Simulation summary

- Ni4Rh3Cu in I4/mmm: r2SCAN mean Bader basin volume (Ni) 10.7 Å³, mean Bader basin volume (Rh) 14.5 Å³, mean Bader basin volume (Cu) 10.9 Å³